Calculated properties

Formula & System & Method & Remark & Result \\
\hline
N(CH$_{3}$)$_{2}$/Ni$_{2}$Al$_{3}$(10$\bar{1}$1) adlayer system with Al termination & 1.21 nm² cell & rev-vdW-DF2 & not checked against measurements & mean energy of formation per adspecies at a surface density of 0.8 nm⁻², relative to CH$_{4}$(g), NH$_{3}$(g) and H$_{2}$(g) 0.33 eV; mean energy of formation per adspecies at a surface density of 1.7 nm⁻², relative to CH$_{4}$(g), NH$_{3}$(g) and H$_{2}$(g) 0.26 eV; mean energy of formation per adspecies at a surface density of 2.5 nm⁻², relative to CH$_{4}$(g), NH$_{3}$(g) and H$_{2}$(g) 0.44 eV; mean energy of formation per adspecies at a surface density of 3.3 nm⁻², relative to CH$_{4}$(g), NH$_{3}$(g) and H$_{2}$(g) 0.58 eV; mean energy of formation per adspecies at a surface density of 4.1 nm⁻², relative to CH$_{4}$(g), NH$_{3}$(g) and H$_{2}$(g) 0.71 eV; mean energy of formation per adspecies at a surface density of 5.0 nm⁻², relative to CH$_{4}$(g), NH$_{3}$(g) and H$_{2}$(g) 0.91 eV \\
Cp adsorbates on Mo$_{5}$Si$_{3}$(110) with Si termination & 1.68 nm² cell & r²SCAN+rVV10//rev-vdW-DF2 & not checked against measurements & mean reaction energy per adsorbate for forming the adlayer from CH$_{4}$(g) and H$_{2}$(g), at 0.6 nm⁻² 5.90 eV; mean reaction energy per adsorbate for forming the adlayer from CH$_{4}$(g) and H$_{2}$(g), at 1.2 nm⁻² 5.89 eV; mean reaction energy per adsorbate for forming the adlayer from CH$_{4}$(g) and H$_{2}$(g), at 1.8 nm⁻² 5.90 eV; mean reaction energy per adsorbate for forming the adlayer from CH$_{4}$(g) and H$_{2}$(g), at 2.4 nm⁻² 5.95 eV; mean reaction energy per adsorbate for forming the adlayer from CH$_{4}$(g) and H$_{2}$(g), at 3.0 nm⁻² 6.06 eV; mean reaction energy per adsorbate for forming the adlayer from CH$_{4}$(g) and H$_{2}$(g), at 3.6 nm⁻² 6.12 eV \\
F/Ir(100) adlayer system with atomic F & 1.19 nm² cell & RPBE//rev-vdW-DF2 & - & average formation energy per adsorbate at a coverage of 15.9 nm⁻², relative to gas-phase F$_{2}$ -1.87 eV; average formation energy per adsorbate at a coverage of 18.5 nm⁻², relative to gas-phase F$_{2}$ -1.57 eV; average formation energy per adsorbate at a coverage of 21.0 nm⁻², relative to gas-phase F$_{2}$ -1.24 eV \\
an adlayer of Me-amd on Al/Cu-terminated η2-CuAl(001) (axes b < c < a) & 1.48 nm² cell, Me-amd: N,N'-dimethylacetamidinate & optB88-vdW//rev-vdW-DF2 & not checked against measurements; the surface itself rearranges; at best metastable in rev-vdW-DF2; a forced packing, past saturation; may be far too high, as forms that rebuild the surface were set aside & mean energy of formation per adspecies at a surface density of 4.7 nm⁻², relative to CH$_{4}$(g), NH$_{3}$(g) and H$_{2}$(g) 3.71 eV \\